Simulation summary

2H-MoS2 (P63/mmc), Re on Mo's site
functional: HSE06
remark: spin-orbit coupling matters here, and is left out; less sure for a partly filled d or f shell
trap depth Ec − Et (1+/0): 0.43 eV

unmodified RuO₂ (110) surface, ordered monolayer of the phosphonic acid C8H19O3P (R-PO(OH)2 → RPO3H* + H*, R = octyl, H* on a surface anion), molecules packed at 3.4 per nm², 2 to a cell
functional: BEEF-vdW on rev-vdW-DF2 geometries
remark: not checked against measurements; r2SCAN+rVV10's magnetism here may be an artefact
work function Φ of the uncoated substrate: 5.79 eV

cubic Al₃InP₄ (#215), barium on the aluminum site, alloy with an ordered atomic arrangement
functional: r2SCAN with HSE06 band edges + a polaron self-interaction correction
remark: this method missed its lab check on levels
0–0 transition energy for electron capture starting from charge state 0: 1.32 eV
reorganization energy for electron capture by the q = 0 defect: 0.29 eV
mean phonon energy Eph for capture of an electron by the 0 charge state: 26 meV
classical energy barrier to non-radiative electron capture by the defect in charge state 0: 0.94 eV
emission bandwidth at 300 K for electron capture by a center of charge 0: 0.30 eV

Al₂O₃ film on the Al₀.₂₅Ga₀.₇₅N(0001) substrate, O atom (bonded to 2 Al at 1.84 to 1.87 Å and 1 Ga at 1.85 Å; 3.0 Å from the defect's centre; 0.8 Å into the amorphous Al2O3 from the interface at the Ga face (0001) of Al0.25Ga0.75N) at a Ga dangling bond (backed by three N) with added OH (charge 0; 0.3 Å into the amorphous Al2O3 from the interface at the Ga face (0001) of Al0.25Ga0.75N) in a stack
functional: HSE06 ΔSCF
remark: atoms' shifts narrowly missed their lab check; one small model of the interface; the glass has partly ordered
O 1s BE shift vs. the same atom without the defect: -0.35 eV

a Si vacancy near the interface of Si2N2O on Si(001), 2.3 Å into the Si from interface 1, at a site bonded to 4 Si
functional: HSE06
remark: one site in one model; one charge is only metastable; a nearby site is lower; a lower state of another sort isn't counted; not converged with the cell's size; this method missed its lab check
-1/-2 CTL with respect to the VBM of Si: 1.18 eV
energy from the -1/-2 defect level up to the conduction band minimum of silicon: -0.05 eV
(-1/-2) charge transition level above the VBM of amorphous Si₂N₂O: 2.67 eV
trap level (-1/-2) below EC of a-Si₂N₂O: 2.33 eV

amorphous Ga-Zn-O with Ga:Zn = 1:5, Zn atom (bonded to 5 O at 1.85 to 2.32 Å), defect-free, melt-quenched sample 3
functional: LAK on r2SCAN geometries
remark: such values missed their lab check; a learned potential made the glass
⁶⁷Zn NQCC (C_Q): -32.8 MHz

hydrolysis of the Si–N bond in the silicon nitride cluster model Si(NH₂)₂(OH)-NHSiH₃ by water in aqueous solution, associative path, 1 extra explicit water, pure water
functional: ωB97M-V/SMD//B3LYP-D4
remark: this method missed its lab check
electronic energy of the entrance-channel complex relative to the separated-reactant asymptote: -36.2 kJ mol⁻¹
ΔE_elec of TS1 (Si–O formation, 2 H transfers) vs. separated reactants: 21.4 kJ mol⁻¹
electronic energy of INT1 (adduct) relative to the isolated reactants: -66.4 kJ mol⁻¹
ΔE_elec of the H-transfer transition state TS2 vs. separated reactants: -11.4 kJ mol⁻¹
ΔE_elec of INT2 (adduct) vs. separated reactants: -13.0 kJ mol⁻¹
relative electronic energy of TS3 (H transfer, separated reactants set to zero): -10.7 kJ mol⁻¹

beta-gallia (#12), calcium-zirconium pair (Ca_{Ga}–Zr_{Ga}), charge +1, spin 1/2, on the Ga site with 6 O at a mean 2.00 Å and the Ga site with 6 O at a mean 2.00 Å, about C1 symmetry, nucleus: Ga with 6 O at 1.94 to 2.08 Å, 4.35 Å from the atom with the most spin
functional: PBEsol on HSE06 geometries
remark: the isotropic part lacks core polarization
⁶⁹Ga isotropic hyperfine coupling: -12.4 MHz
dipolar hyperfine coupling T(⁶⁹Ga) (A∥ = A_iso + 2T): 0.79 MHz

reaction Ti(N(CH3)2)2Cl2* + SiCl3* → Ti(N(CH3)2)2Cl* + SiCl4* on Si/Ti-terminated C54-TiSi2(131) (axes a < b < c)
functional: r2SCAN+rVV10//rev-vdW-DF2
remark: this method puts whole depositions too far uphill
reaction energy E_rxn, non-interacting separate adsorbates: 1.50 eV

Si₀.₅Ge₀.₅(100)-(2×1):Cl with one Cl per dimer atom, Cl atom (in CH3AlCl; bonded to Al) of reacted AlMe2Cl (split into CH3AlCl2 (with Cl from the slab, on Cl) and CH3 (on Si)), coverage = 0.82/nm2
functional: r2SCAN on r2SCAN+rVV10 geometries
remark: one random arrangement of the alloy; other products may be lower
net Bader charge of the chlorine atom in the ground state: -0.81 e
Bader charge on Cl in the core-hole state, including the charge of the hole: 0.02 e
change in adsorbate Bader electron population from the ground state to the core-hole state (overestimates electron transfer): 0.17

a-Al₂O₃ functionalized with OH at 7.2 groups/nm², surface O atom (bonded to H and 2 Al; donating an H bond to O; 2.5 Å below the adsorbate-free surface's top heavy atom) beside the adsorbed product of the step O-H* + TiCl4 → O-TiCl3* + HCl, coverage = 0.90/nm2
functional: HSE06 ΔSCF on r2SCAN+rVV10 geometries
remark: its lab check passed, but had no case like this; one small patch, and a learned potential made the glass; the surface is metastable, as it has a lower form; the product may have lower forms
EB(O 1s) (adsorbate-free surface E_vac = 0, calibrated to one experimental line): 537.67 eV
O 1s CLS relative to the substrate component: 1.68 eV

tetragonal AlGaSb₂ (#115), silicon in an interstitial position, alloy with an ordered atomic arrangement
functional: r2SCAN+rVV10
Bader charge on Si for defect charge state q = +2: 0.09 e
Bader charge on Si for defect charge state q = 0: -0.14 e
Bader charge on Si for defect charge state q = -1: -0.85 e

amorphous Ga-Zn-O with Ga:Zn = 1:1, O vacancy holding one H (charge 0; as H on metal; the missing O was bonded to 1 Ga and 3 Zn; nearest metals Zn at 1.7 Å, Zn at 2.0 Å, Ga at 2.2 Å, Zn at 2.7 Å and Zn at 3.0 Å)
functional: HSE06
remark: not checked against measurements; a learned potential made the glass; it may ionize in a larger cell
relative energy E_rel (zero at the mean of the two neighboring charge states, positive for a never-stable form): 1.04 eV

fluorinated anatase TiO2(101), with 5.2 terminal F and 5.2 bridging F per nm², Cl atom (bonded to Hf; one of 4 alike) of intact adsorbed HfCl4, coverage 0.86 per nm²
functional: r2SCAN ΔSCF on r2SCAN+rVV10 geometries
remark: its lab check passed, but had no case like this
EB(Cl 2p3/2) (adsorbate-free surface E_vac = 0, calibrated to one experimental line): 204.45 eV

the aqueous cleavage of the Ga-N bond of GaCl2(H2O)-NH2 (a cluster model of GaN) by H3PO4, 3 further explicit waters, etchant at 1 mol/L, a path on which the metal first binds the new group
functional: r2SCAN-D4/SMD//B3LYP-D4
remark: this method missed its lab check; the change with temperature is unreliable; the metal has fewer neighbors than in many solids, so may react far more easily than its film; the metal may hold too few waters; ωB97M-V's barriers on metals are below measured ones
log10 k (Eyring, per bond, k in s⁻¹, 80 °C, 1 M etchant): 6.2
log10 k (Eyring, per bond, k in s⁻¹, 160 °C, 1 M etchant): 6.0

zinc-blende GaP (F-43m), Te on P's site next to interstitial H, charge +1, spin 1/2, about Cs symmetry
functional: r2SCAN on HSE06 geometries
remark: this charge is never the stable one
net unpaired spin on all gallium atoms combined: 0.46 electrons
net unpaired spin on all hydrogen atoms combined: 0.20 electrons
net unpaired spin on all phosphorus atoms combined: 0.33 electrons
net unpaired spin on all tellurium atoms combined: 0.01 electrons

a single Mn adatom at an A step (with a square microfacet) of Al(111)
functional: transition-state theory on PBEsol with r2SCAN+rVV10's prefactor
remark: the same calculation in r2SCAN+rVV10 missed its lab check on barriers; the adatom is metastable, as it's lower once it enters or rearranges the surface
single-path hop rate of a step-attached adatom along the step foot at 25 °C: 8800 s⁻¹
single-path hop rate of a step-attached adatom along the step foot at 100 °C: 480000 s⁻¹
single-path hop rate of a step-attached adatom along the step foot at 250 °C: 4.5e+07 s⁻¹
single-path hop rate of a step-attached adatom along the step foot at 400 °C: 5.6e+08 s⁻¹

clean m-HfO₂(001), surface Hf atom (bonded to 6 O; 0.9 Å below the adsorbate-free surface's top heavy atom) beside intact adsorbed trisilylamine, coverage = 0.95/nm2
functional: PBEsol ΔSCF on r2SCAN+rVV10 geometries
remark: its lab check passed, but had no case like this; the surface is metastable, as it has a lower form; its calibration, in a metal, may not carry over; at best metastable, as a reacted form is lower; a bond of the surface opens; less sure for a transition metal in a compound
EB(Hf 4f7/2) (adsorbate-free surface E_vac = 0, calibrated to one experimental line): 21.86 eV

O-vacancy defect with NH added, near the a-HfO₂/a-InGaZn₄O₇ heterointerface, depth in a-InGaZn₄O₇ = 0.6 Å, relative to interface 1
functional: r²SCAN
remark: one site in one model; shallow levels aren't counted; the passivant doesn't stay bonded at the defect; includes a wider rearrangement of the stack; a more oxidized form may be more stable; its depth differs with its charge
equilibrium charge state for EF = E_VBM of a-InGaZn₄O₇: 6 e

CH3CH2OH adsorbed on Ir(111) precovered with 7.8 Cl per nm², 1.03 nm² cell
functional: rev-vdW-DF2
remark: the layer rearranges into a higher form than its reference, and a lower one may exist; the search may have missed a lower arrangement of the layer
closest O(ads)–Ir(surf) contact: 2.12 angstrom
intra-adsorbate C–H bond length: 1.10 angstrom
carbon–carbon bond length in the adsorbate: 1.51 angstrom
intra-adsorbate C–O bond length: 1.45 angstrom
intra-adsorbate O–H bond length: 1.00 angstrom

Al(acac)Cl* dissociation to AlCl* and acac* on Al/Ru-terminated RuAl(110), acac: acetylacetonate
functional: r2SCAN+rVV10//rev-vdW-DF2
remark: the same calculation in rev-vdW-DF2 missed its lab check; DFT didn't follow the whole path; the slab's lower magnetic state isn't used
Ea from the adsorbed reactant: 0.84 eV

gas-phase ligand exchange between Nb(CH₃)₃Cl₂ and BH₃ to form NbH(CH₃)₂Cl₂ and BH₂CH₃
functional: ωB97M-V//ωB97X-D3(BJ)
Eckart-barrier tunneling enhancement factor at the highest saddle point at 100 °C: 1
Eckart-barrier tunneling enhancement factor at the highest saddle point at 200 °C: 1
Eckart-barrier tunneling enhancement factor at the highest saddle point at 300 °C: 1
Eckart-barrier tunneling enhancement factor at the highest saddle point at 400 °C: 1

amorphous indium gallium zinc oxide with an atomic ratio of In:Ga:Zn = 1:3:2, O atom (neighbours Ga at 1.84 Å (which has 4 O), Ga at 1.84 Å (4 O), Zn at 1.99 Å (4 O)), quenched, defect-free, sample ID 8, 1 eV broadening applied, energy calibrant: measured ZnO peak
functional: LAK with a full core hole on r2SCAN geometries
remark: not checked against measurements; a learned potential made the glass
oxygen K-edge photoabsorption cross section at peak 1 of 3: 1.05 Mb
σ_abs at O K-edge peak 2 of 3: 0.95 Mb
photoabsorption cross-section σ at the 3rd of 3 O K-edge peaks: 0.36 Mb

gas-phase ligand exchange between SnH(CH₃)₃ and SiH₄ to form SnH₂(CH₃)₂ and SiH₃CH₃
functional: ωB97X-D3(BJ)
first reactant's reacting Sn–C bond length: 2.13 angstrom
Mayer bond order of the reacting Sn-C bond in the first reactant: 1.03
q(Sn) (Hirshfeld, reactant 1): 0.47 e
reacting Si-H bond distance in reactant 2: 1.48 angstrom
Si-H Mayer BO (reacting bond, reactant 2): 0.96
Hirshfeld partial charge on the Si atom of the second reactant: 0.29 e